Computed values

wurtzite aluminum nitride, Ca_{Al}-Mg_{Al} complex, charge +1, spin 3/2, about Cs symmetry, nucleus: Ca with 5 N at 2.20 to 2.75 Å, part of the defect, 2.2 Å from the atom with the most spin by DD-PBE0 on HSE06 geometries (remark: a state with opposed spins is lower; the ground state is unsure; the isotropic part lacks core polarization) -> A_iso(⁴³Ca) -27.5 MHz, anisotropic ⁴³Ca hyperfine constant b (A∥ = a + 2b) 2.54 MHz